Simulation summary

HSE06 run on gallium nitride, K at the Ga position (K_Ga), charge +1, spin 3/2, about Cs symmetry, nucleus: Ga with 4 N at 1.93 to 1.95 Å, 1.95 Å from the atom with the most spin (remark: a state with opposed spins is lower; the ground state is unsure; the isotropic part lacks core polarization) finished: ⁶⁹Ga principal hyperfine coupling constant (smallest in magnitude) = -29.1 MHz, ⁶⁹Ga principal hyperfine coupling constant (second largest in magnitude) = -29.6 MHz, ⁶⁹Ga principal hyperfine coupling constant (largest in magnitude) = -30.4 MHz
HSE06 run on beta-Ga2O3 [C2/m], vanadium (V, which isn't a vacancy) on Ga's site, charge +1, spin 1/2, on the Ga site with 6 O at a mean 2.00 Å, about Cs symmetry, nucleus: Ga with 4 O at 1.83 to 1.88 Å, 3.47 Å from the atom with the most spin, mean of 2 alike (remark: the isotropic part lacks core polarization) finished: ⁶⁹Ga principal hyperfine coupling constant (smallest in magnitude) = 4.00 MHz, ⁶⁹Ga principal hyperfine coupling constant (second largest in magnitude) = 4.21 MHz, ⁶⁹Ga principal hyperfine coupling constant (largest in magnitude) = 5.97 MHz